Calculated properties

Formula; Space group; Functional; Result
NbZrN2; P-6m2; PW91; ΔE_f -1.65 eV/atom
Hf3Au4; R-3; SevenNet-0 (machine-learned potential); B_0 153 GPa